First-principles data

With PBEsol, we obtain for Sb substituting for Bi in La3Cu3Bi4 in I-43d (1 in 16) a calculated widest DOS gap near the Fermi level EF of 0.277 eV and a calculated HOMO-LUMO energy gap ΔEHL of 0.277 eV. Calculations on the neutral O interstitial (Oᵢ) in Y₂In₃Al₃N₈ in P4̄ (32-atom host supercell, chemical potentials taken from the elemental phases) with MACE-MPA-0 (machine-learned potential) yield a formation energy of -0.52 eV. With rVV10, we obtain for substitutional Ta on the Te site (Ta_Te) in hexagonal GaTe (1 of 16 replaced) a density of states within about 0.4 eV of the Fermi energy of 0.228 states/eV per atom. Calculations on neutral antisite As on the Si sublattice (As_Si) in TaVSi₂As₂ in P4mm (24-site supercell) with r2SCAN yield an average outward movement of the atoms coordinating the defect site of 0.028 Å and a largest displacement of a host atom of 0.051 Å. With sX-LDA, we obtain for the (100) surface of Be₂HgZn₃S₆ in C2 (16.7 Å thick layer) a calculated direct gap Eg,dir of 2.879 eV. With PBEsol, we obtain for substitutional La on the Sc site (La_Sc) in Sc₂AsS in R3̄m (1 of 14 replaced) a density of states within about 0.4 eV of the Fermi energy of 0.385 states/eV per atom. With r2SCAN, we obtain for the (112̄0) surface of MgTlO₆I in P312 (10.4 Å thick layer) an ionization potential of 7.91 eV. Calculations on Br substituting for Se (site 1 of 3) in Mo4Se3Te5 in Pm (1 in 6) with r²SCAN+rVV10 yield a substitutional energy of 0.84 eV. With MACE-MPA-0 (machine-learned potential), we obtain for a neutral Na vacancy in NaICl2 in R-3m (28-atom cell, from the pure elements) a formation energy of 3.36 eV. Calculations on Nb₂WRuO₈ in Cmmm with r²SCAN+rVV10 yield a formation energy per atom of -2.30 eV per atom. Calculations on a thin (001)-oriented layer of Sc₂TaNbGe₂ (approx. thickness 15 Å, Ti instead of the outermost Sc) with HSE06 (remark: doubtful: the result may owe much to the strain of another method's geometry) yield a vacuum work function of 3.78 eV. With N12, we obtain for a neutral Ir vacancy defect (Vac_Ir) in IrRh₇ in Fm3̄m (32-site supercell) a density of states within about 0.4 eV of the Fermi energy of 1.409 states/eV per atom. Calculations on In₂GaBNP₃ in P1 with r2SCAN yield an avg. NN distance (In) of 2.263 Å. With r2SCAN, we obtain for Hf₃Ir₃Co₃Al₂In in Imm2 a formation energy per atom of -0.76 eV per atom. With HSE06, we obtain for Ti₃MoC₄ in I4/mmm a density of states within about 0.2 eV of the Fermi energy of 0.231 states/eV per atom. With WC, we obtain for substitutional Hf on the Sr site (Hf_Sr) (site 3 of 3) in Sr₅CaZn₆ in C2/m (1 of 15 replaced) a density of states within about 0.4 eV of the Fermi energy of 0.675 states/eV per atom. Calculations on substitutional Pt on the Ti site (Pt_Ti) (6-fold site) in epsilon-TiO (1 of 18 replaced) with optB88-vdW yield a density of states within about 0.4 eV of the Fermi energy of 0.259 states/eV per atom. With r2SCAN, we obtain for neutral antisite Ni on the Zn sublattice (Ni_Zn) (next to 1 Ni, 2 Y and 9 Zn) in YNiZn₁₁ in P1̄ (26-site supercell) an average outward movement of the atoms coordinating the defect site of -0.059 Å and a largest displacement of a host atom of 0.126 Å. Calculations on IrRhZn₄Si₂ in P6̄m2 with SOGGA yield a density of states within about 0.2 eV of the Fermi energy of 0.180 states/eV per atom. Calculations on substitutional Hg on the Cd site (Hg_Cd) (site 3 of 3) in ordered CdS₀.₂₅Te₀.₇₅ in Pmn2₁ (1 of 16 replaced) with HSE06 yield a unit-cell parameter a of 9.031 Å, a unit-cell edge length b of 7.817 Å, a c-axis length of 7.392 Å, a mean distance between the dopant and its 4 nearest neighbours of 2.783 Å and a volume change per atom of 0.032 %. With r2SCAN, we obtain for the (112̄0) surface of CoCuIn₃ in P3m1 (6.6 Å thick layer) a mean nearest-neighbor separation of 2.600 Å, an extent of the slab's atomic coordinates along the surface normal of 4.739 Å and a shortest interatomic contact of 2.520 Å. With mTASK, we obtain for MgGeAsP in I2₁2₁2₁ a calculated electronic band gap of 2.31 eV. Calculations on substitutional Ge on the Ga site (Ge_Ga) (next to 4 P) in Ga₈P₃As₃Sb₂ in Amm2 (1 of 16 replaced) with r2SCAN yield a calculated widest DOS gap near the Fermi level EF of 0.297 eV and a calculated HOMO-LUMO energy gap ΔEHL of 0.000 eV. Calculations on a 2D slab of SnP₂O₆F₂ in P3̄ (2L) with rev-vdW-DF2 yield a conduction band minimum below the vacuum level of 4.47 eV. Calculations on NiCu2AgAl in Pm with WC yield an atomic volume of 13.1 A^3/atom. Calculations on substitutional Li on the Pd site (Li_Pd) in Sc₄RhPd₂In in R3̄m (1 of 8 replaced) with HSE06 (remark: doubtful: it includes the strain energy of another functional's geometry) yield a substitutional energy of 1.77 eV. With TASK, we obtain for ZrTi3O8 in Pm a median optical transition energy E_med of 7.333 eV. With r2SCAN, we obtain for the (100) surface of AuAg2 in Immm (7.1 Å film) a surface energy of 1.11 J m-2. With r²SCAN+SOC, we obtain for a neutral Pd vacancy (4-fold site) in SrPd2GaSi in P4/nmm (40-atom cell) a density of states within about 0.4 eV of the Fermi energy of 0.527 states/eV per atom. With LDA, we obtain for the (101̄0) surface of Sc₆IrAs₂ in P6̄2m (12.6 Å thick layer) (remark: doubtful: it includes the strain energy of another functional's geometry) a surface energy of 1.22 J m-2. Calculations on the (112̄0) surface of CoAuAgSn₂ in P3m1 (8.7 Å thick layer) with HSE06 (remark: doubtful: the cells may differ in a second way, such as a distortion that only some of them made, so their differences needn't come from the stated change) yield a vacuum work function of 4.32 eV. Calculations on substitutional Zr on the Ca site (Zr_Ca) in CaCuIn₂ in Cmcm (1 of 8 replaced) with PET-OMat-S (machine-learned potential) yield a substitutional energy of 1.16 eV.